Relaxed structures from a DFT study of the reaction O-H* + SnCl4 → O-SnCl3* + HCl (first ligand exchange) on hydroxylated α-Al2O3(0001), with 15.3 bridging OH per nm²

They can include metastable forms, forms that only their symmetry keeps from distorting, and reference structures, such as a clean host or a free molecule. Many lattices were held, and may come from another functional. Learned potentials proposed many of the starting structures, and made any amorphous part.

A slab (49 Al, 4 Cl, 21 H, 84 O and 1 Sn atoms), relaxed in r2SCAN+rVV10 with the first 35 atoms held:
159
Lattice="12.5758 0 0 -6.2879 10.891 0 0 0 25" pbc="T T F"
Al 0.001 0 6
Al 8.085 1.556 6
Al 3.594 3.112 6
Al -0.897 4.668 6
Al 7.187 6.224 6
Al 2.696 7.78 6
Al -1.796 9.335 6
O 11.002 0.59 6.137
O 1.299 1.069 6.137
O 3.871 1.453 6.137
O 6.511 2.146 6.137
O 9.383 2.625 6.137
O -0.621 3.009 6.137
O 2.019 3.702 6.137
O 4.892 4.181 6.137
O 7.464 4.565 6.137
O -2.472 5.258 6.137
O 0.401 5.737 6.137
O 2.972 6.121 6.137
O 5.612 6.814 6.137
O -4.091 7.293 6.137
O -1.519 7.677 6.137
O 1.121 8.369 6.137
O 3.994 8.848 6.137
O 6.565 9.233 6.137
O -3.37 9.925 6.137
O -0.498 10.404 6.137
O 2.074 10.789 6.137
Al 5.391 1.038 7.002
Al 0.899 2.594 7.002
Al 8.984 4.149 7.002
Al 4.492 5.705 7.002
Al 0.001 7.261 7.002
Al -4.491 8.817 7.002
Al 3.594 10.373 7.002
Al 2.696 0.519 7.278
Al 10.778 2.074 7.277
Al 6.288 3.63 7.279
Al 1.799 5.186 7.276
Al -2.696 6.743 7.278
Al 5.392 8.299 7.278
Al 0.899 9.857 7.28
O 4.282 0.066 8.281
O 6.789 0.558 8.28
O 9.596 0.933 8.277
O -0.218 1.626 8.277
O 2.295 2.112 8.268
O 5.108 2.488 8.275
O 7.867 3.178 8.281
O 10.377 3.666 8.275
O 0.607 4.046 8.278
O 3.378 4.734 8.277
O 5.889 5.228 8.276
O 8.698 5.598 8.275
O -1.111 6.29 8.281
O 1.399 6.781 8.284
O 4.208 7.156 8.273
O 6.972 7.849 8.272
O -3.088 8.339 8.274
O -0.279 8.709 8.283
O 2.477 9.403 8.283
O 4.99 9.898 8.276
O -4.771 10.268 8.27
Al 3.595 3.102 9.147
Al -0.911 4.661 9.142
Al 7.187 6.23 9.149
Al 2.703 7.786 9.148
Al -6.282 10.89 9.145
Al 8.085 1.556 9.154
Al -1.796 9.335 9.153
Al 5.389 1.035 9.618
Al 0.885 2.579 9.599
Al 8.964 4.151 9.611
Al 4.507 5.704 9.601
Al -0.003 7.269 9.603
Al -4.487 8.826 9.604
Al 3.6 10.381 9.615
O 2.193 3.588 10.42
O -2.289 5.149 10.447
O 8.3 7.186 10.441
O 6.57 9.468 10.441
O 8.367 0.124 10.466
O 11.186 0.504 10.462
O 1.108 0.959 10.452
O 3.871 1.68 10.459
O 6.687 2.036 10.472
O 9.189 2.524 10.467
O -0.623 3.238 10.482
O 4.69 4.078 10.465
O 7.447 4.794 10.463
O 0.214 5.638 10.478
O 2.982 6.347 10.453
O 5.797 6.717 10.452
O -1.518 7.895 10.468
O 1.314 8.234 10.488
O 3.818 8.739 10.456
O -3.174 9.817 10.455
O -0.665 10.283 10.476
Al 1.819 5.173 11.263
Al 2.705 0.522 11.404
Al 10.756 2.077 11.404
Al 6.273 3.646 11.418
Al -2.723 6.739 11.377
Al 5.422 8.321 11.402
Al 0.931 9.841 11.388
Al -0.001 0.023 11.702
Al 8.036 1.58 11.721
Al 3.58 3.148 11.727
Al -0.939 4.705 11.708
Al 7.166 6.255 11.715
Al 2.757 7.782 11.722
Al -1.804 9.35 11.717
O 2.427 2.014 12.522
O 8.688 5.759 12.548
O 5.13 9.809 12.536
O 6.938 0.409 12.606
O 9.57 1.137 12.61
O -0.389 1.575 12.587
O 5.103 2.684 12.586
O 7.637 3.105 12.622
H 0.712 3.275 12.633
O -2.055 3.576 12.596
O 3.073 4.653 12.576
O 5.987 5.168 12.562
O -1.389 6.191 12.615
O 4.267 7.371 12.631
O 6.792 7.784 12.585
O -2.956 8.23 12.573
H 7.536 8.407 12.633
O -0.261 8.8 12.61
O 2.283 9.285 12.609
O -4.761 10.446 12.558
O -2.209 10.859 12.62
H 4.802 0.614 12.689
H 8.37 3.744 12.653
O 0.594 4.254 12.654
H 4.501 6.423 12.683
O 1.642 6.626 12.683
H 3.035 9.898 12.701
H -0.813 6.95 12.76
H 0.871 7.185 12.879
H 7.317 0.167 13.456
H -0.603 1.457 13.516
H 9.594 1.498 13.499
H 2.459 1.883 13.477
H 5.24 2.924 13.505
H -1.779 3.474 13.511
H 6.104 5.01 13.502
H 8.866 5.965 13.467
H -2.724 8.016 13.48
H -0.156 9.16 13.497
H 5.306 9.57 13.458
H -4.574 10.62 13.482
Sn 2.002 4.973 14.234
H 4.484 7.966 14.252
Cl 1.507 2.866 15.319
Cl 4.745 8.684 15.346
Cl 3.974 5.36 15.482
Cl 0.428 6.234 15.454

A slab (49 Al, 4 Cl, 21 H, 84 O and 1 Sn atoms), relaxed in r2SCAN+rVV10 with the first 35 atoms held:
159
Lattice="12.5758 0 0 -6.2879 10.891 0 0 0 25" pbc="T T F"
Al 0.001 0 6
Al 8.085 1.556 6
Al 3.594 3.112 6
Al -0.897 4.668 6
Al 7.187 6.224 6
Al 2.696 7.78 6
Al -1.796 9.335 6
O 11.002 0.59 6.137
O 1.299 1.069 6.137
O 3.871 1.453 6.137
O 6.511 2.146 6.137
O 9.383 2.625 6.137
O -0.621 3.009 6.137
O 2.019 3.702 6.137
O 4.892 4.181 6.137
O 7.464 4.565 6.137
O -2.472 5.258 6.137
O 0.401 5.737 6.137
O 2.972 6.121 6.137
O 5.612 6.814 6.137
O -4.091 7.293 6.137
O -1.519 7.677 6.137
O 1.121 8.369 6.137
O 3.994 8.848 6.137
O 6.565 9.233 6.137
O -3.37 9.925 6.137
O -0.498 10.404 6.137
O 2.074 10.789 6.137
Al 5.391 1.038 7.002
Al 0.899 2.594 7.002
Al 8.984 4.149 7.002
Al 4.492 5.705 7.002
Al 0.001 7.261 7.002
Al -4.491 8.817 7.002
Al 3.594 10.373 7.002
Al 2.697 0.519 7.279
Al 10.778 2.074 7.281
Al 6.288 3.628 7.281
Al 1.796 5.184 7.274
Al -2.694 6.743 7.278
Al 5.393 8.3 7.277
Al 0.897 9.858 7.28
O 4.278 0.068 8.278
O 6.789 0.561 8.277
O 9.6 0.932 8.283
O -0.219 1.62 8.279
O 2.292 2.113 8.271
O 5.106 2.492 8.277
O 7.869 3.18 8.285
O 10.377 3.67 8.278
O 0.609 4.04 8.271
O 3.378 4.734 8.276
O 5.889 5.229 8.28
O 8.7 5.599 8.279
O -1.118 6.291 8.274
O 1.398 6.78 8.271
O 4.209 7.156 8.271
O 6.973 7.844 8.281
O -3.09 8.339 8.277
O -0.284 8.71 8.276
O 2.484 9.403 8.279
O 4.992 9.893 8.285
O -4.77 10.265 8.272
Al -0.902 4.665 9.138
Al 2.694 7.78 9.126
Al 0.011 0 9.152
Al 8.084 1.555 9.16
Al 3.589 3.102 9.153
Al 7.194 6.223 9.15
Al -1.792 9.341 9.158
Al 5.384 1.044 9.617
Al 0.887 2.579 9.604
Al 8.974 4.149 9.618
Al 4.494 5.698 9.588
Al -0.017 7.266 9.601
Al -4.468 8.818 9.603
Al 3.594 10.378 9.617
O 2.194 3.594 10.44
O 0.204 5.621 10.433
O 2.976 6.346 10.446
O 1.304 8.263 10.441
O 6.583 9.462 10.445
O 8.362 0.124 10.461
O 11.19 0.472 10.485
O 1.11 0.952 10.455
O 3.862 1.686 10.456
O 6.688 2.043 10.469
O 9.194 2.522 10.476
O -0.633 3.218 10.466
O 4.686 4.088 10.468
O 7.45 4.797 10.471
O -2.29 5.149 10.47
O 5.784 6.71 10.463
O 8.306 7.184 10.466
O -1.523 7.9 10.465
O 3.818 8.72 10.472
O -3.176 9.815 10.464
O -0.676 10.297 10.461
Al 1.792 5.19 11.312
Al 5.441 8.323 11.327
Al 2.7 0.524 11.398
Al 10.76 2.057 11.427
Al 6.266 3.636 11.423
Al -2.681 6.744 11.414
Al 0.91 9.867 11.395
Al 12.563 0.002 11.729
Al 8.041 1.596 11.734
Al 3.574 3.161 11.732
Al -0.922 4.651 11.691
Al 7.185 6.239 11.715
Al 2.639 7.783 11.672
Al -1.794 9.359 11.728
H 0.863 3.287 12.529
H 4.443 6.235 12.519
O 6.932 0.441 12.597
O 9.563 1.102 12.583
O -0.46 1.487 12.604
O 2.412 2.026 12.553
O 5.096 2.686 12.571
O 7.638 3.122 12.622
O -2.028 3.546 12.622
O 0.639 4.238 12.582
O 3.091 4.679 12.618
O 5.976 5.173 12.567
O 8.702 5.777 12.593
O -1.256 6.191 12.553
O 1.549 6.626 12.574
O 4.21 7.207 12.599
O 6.759 7.763 12.591
O -2.929 8.225 12.605
H 7.498 8.394 12.645
O -0.242 8.878 12.563
O 2.299 9.282 12.6
O 5.124 9.711 12.571
O -4.769 10.433 12.575
O -2.227 10.877 12.615
H 4.79 0.627 12.686
H 8.383 3.745 12.671
H 0.643 6.984 12.652
H 3.046 9.903 12.652
H -0.091 1.823 13.436
H 5.448 9.421 13.43
H 7.257 0.208 13.471
H 9.715 1.341 13.499
H 2.599 1.849 13.483
H 5.134 2.916 13.51
H -1.702 3.374 13.512
H 6.108 4.947 13.494
H 8.77 6.043 13.512
H -1.221 6.172 13.518
H -2.644 8.064 13.507
H -0.074 9.094 13.483
H -4.583 10.665 13.487
H 4.074 7.311 13.599
Sn 2.095 4.837 14.374
Cl 0.874 2.737 15.161
Cl 0.158 5.937 15.348
Cl 3.322 6.832 15.291
Cl 3.98 3.615 15.41

A slab (49 Al, 4 Cl, 21 H, 84 O and 1 Sn atoms), relaxed in r2SCAN+rVV10 with the first 35 atoms held:
159
Lattice="12.5758 0 0 -6.2879 10.891 0 0 0 25" pbc="T T F"
Al 0.001 0 6
Al 8.085 1.556 6
Al 3.594 3.112 6
Al -0.897 4.668 6
Al 7.187 6.224 6
Al 2.696 7.78 6
Al -1.796 9.335 6
O 11.002 0.59 6.137
O 1.299 1.069 6.137
O 3.871 1.453 6.137
O 6.511 2.146 6.137
O 9.383 2.625 6.137
O -0.621 3.009 6.137
O 2.019 3.702 6.137
O 4.892 4.181 6.137
O 7.464 4.565 6.137
O -2.472 5.258 6.137
O 0.401 5.737 6.137
O 2.972 6.121 6.137
O 5.612 6.814 6.137
O -4.091 7.293 6.137
O -1.519 7.677 6.137
O 1.121 8.369 6.137
O 3.994 8.848 6.137
O 6.565 9.233 6.137
O -3.37 9.925 6.137
O -0.498 10.404 6.137
O 2.074 10.789 6.137
Al 5.391 1.038 7.002
Al 0.899 2.594 7.002
Al 8.984 4.149 7.002
Al 4.492 5.705 7.002
Al 0.001 7.261 7.002
Al -4.491 8.817 7.002
Al 3.594 10.373 7.002
Al 2.696 0.52 7.278
Al 10.779 2.076 7.282
Al 6.288 3.628 7.28
Al 1.795 5.184 7.277
Al -2.694 6.741 7.277
Al 5.393 8.301 7.276
Al 0.898 9.857 7.279
O 4.281 0.065 8.279
O 6.789 0.558 8.278
O 9.6 0.931 8.283
O -0.219 1.625 8.279
O 2.292 2.115 8.273
O 5.106 2.49 8.276
O 7.867 3.178 8.283
O 10.377 3.668 8.276
O 0.609 4.046 8.279
O 3.377 4.735 8.277
O 5.887 5.227 8.276
O 8.697 5.597 8.275
O -1.114 6.29 8.278
O 1.399 6.781 8.274
O 4.208 7.155 8.272
O 6.971 7.846 8.276
O -3.089 8.338 8.275
O -0.281 8.71 8.278
O 2.483 9.402 8.279
O 4.993 9.897 8.285
O -4.77 10.267 8.27
Al 7.189 6.222 9.145
Al 2.696 7.779 9.125
Al 0.013 0.01 9.152
Al 8.084 1.554 9.16
Al 3.589 3.103 9.153
Al -0.907 4.663 9.153
Al -1.791 9.337 9.152
Al 5.385 1.038 9.616
Al 0.888 2.592 9.613
Al 8.971 4.144 9.615
Al 4.49 5.694 9.59
Al -0.01 7.263 9.601
Al -4.473 8.821 9.595
Al 3.6 10.385 9.616
O 2.2 3.603 10.45
O 8.296 7.182 10.446
O 6.586 9.47 10.439
O 8.363 0.119 10.462
O 11.191 0.482 10.49
O 1.107 0.957 10.455
O 3.863 1.679 10.45
O 6.688 2.033 10.467
O 9.19 2.52 10.474
O -0.63 3.231 10.473
O 4.688 4.082 10.465
O 7.443 4.792 10.464
O -2.291 5.144 10.453
O 0.209 5.646 10.466
O 2.977 6.341 10.461
O 5.787 6.71 10.455
O -1.52 7.9 10.464
O 1.31 8.256 10.455
O 3.828 8.725 10.463
O -3.177 9.816 10.455
O -0.672 10.289 10.471
Al 5.459 8.329 11.324
Al 2.697 0.521 11.394
Al 10.763 2.078 11.43
Al 6.265 3.629 11.414
Al 1.792 5.189 11.365
Al -2.712 6.733 11.378
Al 0.919 9.852 11.388
Al 12.56 0.014 11.733
Al 8.038 1.587 11.734
Al 3.58 3.144 11.728
Al -0.918 4.695 11.722
Al 7.18 6.235 11.713
Al 2.691 7.788 11.664
Al -1.812 9.355 11.717
O 2.411 2.014 12.529
H 0.871 3.338 12.549
H 4.574 6.26 12.49
O 6.936 0.41 12.602
O 9.563 1.108 12.582
O -0.479 1.484 12.634
O 5.106 2.665 12.559
O 7.63 3.116 12.619
O -2.036 3.569 12.611
O 0.634 4.281 12.595
O 3.12 4.646 12.646
O 5.959 5.176 12.562
O 8.693 5.754 12.553
O -1.378 6.199 12.609
O 1.678 6.644 12.644
O 4.279 7.221 12.563
O 6.778 7.768 12.579
O -2.96 8.228 12.575
H 7.536 8.377 12.632
O -0.264 8.821 12.599
O 2.306 9.277 12.598
O 5.129 9.716 12.568
O -4.77 10.439 12.57
O -2.223 10.867 12.614
H 4.783 0.628 12.683
H 8.376 3.739 12.658
H -0.779 6.949 12.711
H 3.041 9.913 12.658
H 0.905 7.105 12.987
H -0.017 1.869 13.39
H 5.457 9.429 13.427
H 7.291 0.19 13.468
H 9.733 1.333 13.498
H 2.516 1.86 13.477
H 5.164 2.89 13.499
H -1.748 3.428 13.518
H 6.075 4.954 13.493
H 8.884 5.935 13.474
H -2.699 7.996 13.469
H -0.155 9.174 13.488
H -4.566 10.643 13.485
H 4.183 7.334 13.571
Sn 2.351 4.843 14.486
Cl 1.162 2.719 15.173
Cl 3.629 6.875 15.296
Cl 4.288 3.679 15.444
Cl 0.478 5.938 15.452

A slab (49 Al, 4 Cl, 21 H, 84 O and 1 Sn atoms), relaxed in r2SCAN+rVV10 with the first 35 atoms held:
159
Lattice="12.5758 0 0 -6.2879 10.891 0 0 0 25" pbc="T T F"
Al 0.001 0 6
Al 8.085 1.556 6
Al 3.594 3.112 6
Al -0.897 4.668 6
Al 7.187 6.224 6
Al 2.696 7.78 6
Al -1.796 9.335 6
O 11.002 0.59 6.137
O 1.299 1.069 6.137
O 3.871 1.453 6.137
O 6.511 2.146 6.137
O 9.383 2.625 6.137
O -0.621 3.009 6.137
O 2.019 3.702 6.137
O 4.892 4.181 6.137
O 7.464 4.565 6.137
O -2.472 5.258 6.137
O 0.401 5.737 6.137
O 2.972 6.121 6.137
O 5.612 6.814 6.137
O -4.091 7.293 6.137
O -1.519 7.677 6.137
O 1.121 8.369 6.137
O 3.994 8.848 6.137
O 6.565 9.233 6.137
O -3.37 9.925 6.137
O -0.498 10.404 6.137
O 2.074 10.789 6.137
Al 5.391 1.038 7.002
Al 0.899 2.594 7.002
Al 8.984 4.149 7.002
Al 4.492 5.705 7.002
Al 0.001 7.261 7.002
Al -4.491 8.817 7.002
Al 3.594 10.373 7.002
Al 2.697 0.519 7.279
Al 10.779 2.074 7.281
Al 6.288 3.628 7.281
Al 1.796 5.184 7.274
Al -2.694 6.743 7.278
Al 5.393 8.3 7.277
Al 0.897 9.858 7.279
O 4.278 0.068 8.278
O 6.789 0.562 8.277
O 9.6 0.932 8.283
O -0.219 1.62 8.279
O 2.292 2.112 8.272
O 5.106 2.492 8.277
O 7.869 3.181 8.284
O 10.378 3.67 8.278
O 0.609 4.04 8.272
O 3.378 4.734 8.276
O 5.889 5.229 8.28
O 8.7 5.598 8.279
O -1.118 6.291 8.274
O 1.398 6.78 8.271
O 4.209 7.156 8.271
O 6.973 7.844 8.281
O -3.09 8.339 8.277
O -0.284 8.71 8.276
O 2.484 9.403 8.279
O 4.992 9.893 8.285
O -4.77 10.265 8.271
Al -0.902 4.665 9.138
Al 7.194 6.223 9.15
Al 2.694 7.78 9.126
Al 0.011 0.001 9.152
Al 8.084 1.555 9.16
Al 3.59 3.102 9.153
Al -1.792 9.341 9.157
Al 5.385 1.044 9.617
Al 0.887 2.579 9.604
Al 8.974 4.149 9.618
Al 4.494 5.698 9.588
Al -0.017 7.266 9.601
Al -4.468 8.818 9.603
Al 3.594 10.378 9.617
O 2.195 3.595 10.439
O 0.203 5.621 10.433
O 2.976 6.346 10.447
O 1.304 8.262 10.441
O 6.584 9.462 10.445
O 8.361 0.124 10.461
O 11.19 0.472 10.486
O 1.11 0.952 10.455
O 3.862 1.686 10.455
O 6.688 2.043 10.469
O 9.194 2.522 10.475
O -0.633 3.217 10.466
O 4.686 4.088 10.468
O 7.45 4.797 10.472
O -2.29 5.149 10.47
O 5.784 6.71 10.463
O 8.306 7.184 10.466
O -1.522 7.9 10.465
O 3.818 8.72 10.471
O -3.176 9.815 10.464
O -0.676 10.297 10.461
Al 1.792 5.19 11.314
Al 5.442 8.323 11.326
Al 2.701 0.524 11.397
Al 10.76 2.057 11.427
Al 6.266 3.636 11.423
Al -2.681 6.744 11.414
Al 0.911 9.867 11.396
Al 12.563 0.002 11.729
Al 8.041 1.596 11.734
Al 3.575 3.162 11.732
Al -0.921 4.65 11.691
Al 7.185 6.239 11.715
Al 2.64 7.783 11.672
Al -1.793 9.359 11.728
O 2.41 2.026 12.547
H 0.872 3.29 12.527
H 4.453 6.236 12.521
O 6.932 0.441 12.597
O 9.563 1.102 12.582
O -0.465 1.483 12.61
O 5.096 2.686 12.572
O 7.638 3.123 12.622
O -2.029 3.546 12.62
O 0.639 4.239 12.582
O 3.092 4.68 12.619
O 5.974 5.174 12.567
O 8.702 5.778 12.593
O -1.256 6.191 12.553
O 1.551 6.627 12.576
O 4.213 7.208 12.598
O 6.759 7.763 12.591
O -2.928 8.225 12.605
H 7.499 8.394 12.644
O -0.242 8.878 12.564
O 2.299 9.281 12.6
O 5.124 9.711 12.571
O -4.769 10.433 12.575
O -2.228 10.877 12.615
H 4.788 0.628 12.687
H 8.382 3.745 12.672
H 0.646 6.983 12.657
H 3.047 9.903 12.651
H -0.075 1.831 13.426
H 5.447 9.422 13.43
H 7.256 0.209 13.471
H 9.719 1.336 13.498
H 2.575 1.853 13.483
H 5.135 2.919 13.51
H -1.708 3.373 13.511
H 6.102 4.947 13.494
H 8.767 6.047 13.512
H -1.224 6.17 13.518
H -2.643 8.065 13.507
H -0.076 9.097 13.483
H -4.579 10.659 13.487
H 4.077 7.318 13.597
Sn 2.114 4.852 14.381
Cl 0.926 2.737 15.163
Cl 3.312 6.865 15.29
Cl 4.027 3.668 15.412
Cl 0.162 5.927 15.35

A slab (49 Al, 4 Cl, 21 H, 84 O and 1 Sn atoms), relaxed in r2SCAN+rVV10 with the first 35 atoms held:
159
Lattice="12.5758 0 0 -6.2879 10.891 0 0 0 25" pbc="T T F"
Al 0.001 0 6
Al 8.085 1.556 6
Al 3.594 3.112 6
Al -0.897 4.668 6
Al 7.187 6.224 6
Al 2.696 7.78 6
Al -1.796 9.335 6
O 11.002 0.59 6.137
O 1.299 1.069 6.137
O 3.871 1.453 6.137
O 6.511 2.146 6.137
O 9.383 2.625 6.137
O -0.621 3.009 6.137
O 2.019 3.702 6.137
O 4.892 4.181 6.137
O 7.464 4.565 6.137
O -2.472 5.258 6.137
O 0.401 5.737 6.137
O 2.972 6.121 6.137
O 5.612 6.814 6.137
O -4.091 7.293 6.137
O -1.519 7.677 6.137
O 1.121 8.369 6.137
O 3.994 8.848 6.137
O 6.565 9.233 6.137
O -3.37 9.925 6.137
O -0.498 10.404 6.137
O 2.074 10.789 6.137
Al 5.391 1.038 7.002
Al 0.899 2.594 7.002
Al 8.984 4.149 7.002
Al 4.492 5.705 7.002
Al 0.001 7.261 7.002
Al -4.491 8.817 7.002
Al 3.594 10.373 7.002
Al 2.695 0.516 7.279
Al 10.778 2.072 7.28
Al 6.291 3.63 7.278
Al 1.798 5.188 7.272
Al -2.696 6.745 7.278
Al 5.392 8.299 7.28
Al 0.898 9.856 7.28
O 4.277 0.069 8.279
O 6.788 0.561 8.279
O 9.6 0.933 8.281
O -0.216 1.62 8.281
O 2.294 2.114 8.272
O 5.11 2.49 8.275
O 7.871 3.178 8.283
O 10.38 3.667 8.275
O 0.613 4.041 8.274
O 3.379 4.733 8.274
O 5.891 5.225 8.278
O 8.701 5.597 8.278
O -1.116 6.291 8.272
O 1.397 6.783 8.276
O 4.209 7.155 8.272
O 6.974 7.845 8.278
O -3.093 8.339 8.275
O -0.286 8.712 8.279
O 2.477 9.405 8.279
O 4.991 9.895 8.28
O -4.774 10.265 8.275
Al 3.599 3.106 9.132
Al -0.905 4.666 9.128
Al 2.698 7.789 9.145
Al 8.088 1.555 9.159
Al 7.194 6.225 9.155
Al -1.802 9.338 9.157
Al -6.284 10.882 9.158
Al 5.393 1.035 9.614
Al 0.888 2.57 9.597
Al 8.974 4.148 9.616
Al 4.511 5.71 9.594
Al -0.016 7.278 9.598
Al -4.489 8.816 9.615
Al 3.595 10.377 9.619
O 2.203 3.596 10.44
O 0.201 5.622 10.43
O 2.976 6.345 10.43
O 8.362 0.126 10.466
O 11.19 0.48 10.482
O 1.114 0.95 10.454
O 3.864 1.68 10.45
O 6.691 2.041 10.47
O 9.201 2.522 10.475
O -0.618 3.227 10.469
O 4.693 4.084 10.472
O 7.459 4.79 10.468
O -2.286 5.147 10.459
O 5.805 6.705 10.452
O 8.307 7.184 10.467
O -1.528 7.899 10.46
O 1.305 8.246 10.469
O 3.805 8.737 10.457
O 6.564 9.451 10.465
O -3.182 9.813 10.465
O -0.679 10.293 10.463
Al 1.797 5.211 11.227
Al 2.694 0.516 11.402
Al 10.767 2.058 11.428
Al 6.291 3.635 11.42
Al -2.691 6.742 11.405
Al 5.389 8.288 11.402
Al 0.908 9.861 11.401
Al 8.053 1.582 11.731
Al 3.593 3.115 11.687
Al -0.929 4.651 11.679
Al 7.163 6.243 11.721
Al 2.684 7.797 11.725
Al -1.799 9.353 11.728
Al 6.278 10.887 11.729
O -1.254 6.186 12.534
O 4.21 7.297 12.519
O 6.923 0.448 12.595
O 9.579 1.116 12.604
O -0.39 1.542 12.561
O 2.412 2.053 12.553
O 5.097 2.682 12.572
O 7.656 3.105 12.627
H 0.867 3.255 12.554
O -2.003 3.549 12.625
O 0.709 4.232 12.575
O 3.135 4.697 12.608
O 6.01 5.129 12.587
O 8.7 5.773 12.583
O 1.541 6.587 12.59
H 0.64 6.975 12.621
O 6.764 7.761 12.619
O -2.928 8.218 12.606
H 7.507 8.389 12.647
O -0.251 8.87 12.561
O 2.263 9.303 12.618
O 5.133 9.764 12.6
O -4.758 10.442 12.578
O -2.227 10.879 12.612
H 4.808 0.609 12.678
H 8.397 3.733 12.67
H 3.896 5.322 12.664
H 3.026 9.902 12.696
H 7.246 0.195 13.464
H 9.672 1.431 13.506
H -0.34 1.734 13.507
H 2.66 1.919 13.481
H 5.16 2.88 13.511
H -1.662 3.417 13.525
H 6.271 4.898 13.483
H 8.779 6.039 13.502
H -1.239 6.235 13.5
H 4.288 7.346 13.48
H -2.652 8.063 13.512
H -0.083 9.04 13.49
H 5.436 9.46 13.46
H -4.565 10.676 13.488
Sn 1.718 4.951 14.387
Cl -0.027 3.213 15.232
Cl 3.201 3.21 15.302
Cl 0.011 6.468 15.285
Cl 3.318 6.487 15.357

A slab (49 Al, 4 Cl, 21 H, 84 O and 1 Sn atoms), relaxed in r2SCAN+rVV10 with the first 35 atoms held:
159
Lattice="12.5758 0 0 -6.2879 10.891 0 0 0 25" pbc="T T F"
Al 0.001 0 6
Al 8.085 1.556 6
Al 3.594 3.112 6
Al -0.897 4.668 6
Al 7.187 6.224 6
Al 2.696 7.78 6
Al -1.796 9.335 6
O 11.002 0.59 6.137
O 1.299 1.069 6.137
O 3.871 1.453 6.137
O 6.511 2.146 6.137
O 9.383 2.625 6.137
O -0.621 3.009 6.137
O 2.019 3.702 6.137
O 4.892 4.181 6.137
O 7.464 4.565 6.137
O -2.472 5.258 6.137
O 0.401 5.737 6.137
O 2.972 6.121 6.137
O 5.612 6.814 6.137
O -4.091 7.293 6.137
O -1.519 7.677 6.137
O 1.121 8.369 6.137
O 3.994 8.848 6.137
O 6.565 9.233 6.137
O -3.37 9.925 6.137
O -0.498 10.404 6.137
O 2.074 10.789 6.137
Al 5.391 1.038 7.002
Al 0.899 2.594 7.002
Al 8.984 4.149 7.002
Al 4.492 5.705 7.002
Al 0.001 7.261 7.002
Al -4.491 8.817 7.002
Al 3.594 10.373 7.002
Al 2.697 0.52 7.28
Al 10.78 2.076 7.28
Al 6.288 3.629 7.279
Al 1.796 5.183 7.28
Al -2.693 6.741 7.276
Al 5.391 8.301 7.276
Al 0.897 9.856 7.277
O 4.279 0.067 8.276
O 6.789 0.558 8.273
O 9.598 0.93 8.277
O -0.217 1.624 8.274
O 2.294 2.122 8.285
O 5.106 2.492 8.279
O 7.868 3.179 8.278
O 10.378 3.671 8.272
O 0.618 4.043 8.281
O 3.374 4.734 8.287
O 5.882 5.226 8.279
O 8.696 5.6 8.272
O -1.113 6.289 8.275
O 1.401 6.776 8.278
O 4.202 7.151 8.282
O 6.969 7.846 8.275
O -3.09 8.339 8.274
O -0.279 8.708 8.273
O 2.485 9.401 8.279
O 4.992 9.891 8.28
O -4.77 10.269 8.268
Al 0.009 0.011 9.145
Al -0.899 4.663 9.147
Al 7.186 6.222 9.14
Al 2.689 7.777 9.133
Al -1.785 9.336 9.15
Al 8.084 1.553 9.153
Al 3.595 3.107 9.166
Al 5.386 1.038 9.612
Al 0.898 2.603 9.622
Al 8.973 4.147 9.606
Al 4.476 5.695 9.603
Al -0.004 7.251 9.607
Al -4.471 8.822 9.592
Al 3.591 10.375 9.608
O 8.298 7.186 10.447
O 1.313 8.264 10.439
O 6.587 9.474 10.431
O 8.364 0.115 10.463
O 11.185 0.471 10.466
O 1.107 0.963 10.455
O 3.863 1.678 10.453
O 6.698 2.033 10.454
O 9.192 2.517 10.458
O -0.635 3.229 10.453
O 2.205 3.609 10.506
O 4.683 4.082 10.483
O 7.447 4.796 10.455
O -2.3 5.148 10.451
O 0.206 5.624 10.459
O 2.97 6.32 10.509
O 5.784 6.713 10.456
O -1.516 7.901 10.456
O 3.82 8.719 10.473
O -3.177 9.813 10.454
O -0.675 10.295 10.46
Al 5.456 8.342 11.305
Al 2.697 0.509 11.391
Al 10.771 2.072 11.392
Al 6.274 3.63 11.388
Al -2.695 6.745 11.382
Al 0.908 9.853 11.392
Al 1.76 5.161 11.455
Al 12.553 0.034 11.723
Al 8.057 1.587 11.724
Al -0.95 4.684 11.704
Al 7.191 6.245 11.703
Al 2.65 7.782 11.674
Al -1.809 9.355 11.716
Al 3.575 3.116 11.753
O 5.13 2.642 12.54
H 4.623 6.273 12.514
O 6.953 0.43 12.602
O 9.595 1.099 12.565
O -0.442 1.538 12.624
O 2.422 1.969 12.553
O 7.638 3.119 12.602
O 10.503 3.557 12.592
O 0.563 4.22 12.583
O 5.972 5.185 12.553
O 8.704 5.766 12.554
O -1.339 6.212 12.605
O 1.568 6.666 12.563
H -0.61 6.855 12.614
O 4.272 7.221 12.584
O 6.765 7.773 12.576
O -2.95 8.226 12.584
H 7.516 8.392 12.638
O -0.265 8.869 12.565
O 2.31 9.275 12.617
O 5.132 9.736 12.568
H 3.048 9.91 12.648
O -4.782 10.42 12.56
O -2.224 10.862 12.613
H 4.791 0.615 12.664
H 0.306 2.16 12.674
H 8.391 3.734 12.655
O 3.166 4.581 12.801
H -1.707 3.311 13.446
H -2.611 7.96 13.443
H 5.503 9.459 13.412
H 7.303 0.195 13.466
H 9.772 1.34 13.475
H 2.608 1.773 13.479
H 5.363 2.778 13.466
H 0.576 4.52 13.503
H 6.158 4.927 13.469
H 8.87 5.964 13.477
H 1.416 6.645 13.513
H -0.128 9.148 13.473
H -4.591 10.657 13.47
H 4.303 7.408 13.555
Sn 3.19 4.596 14.778
Cl 5.436 3.909 15.398
Cl 0.985 5.43 15.414
Cl 3.933 6.823 15.474
Cl 2.47 2.47 15.619
